Calculated properties

According to r²SCAN, Mg₁₄Cd₁₀Zn₃Se₂₆ (R3m, rhombohedral) has a V/N of 26.9 Å³ per atom.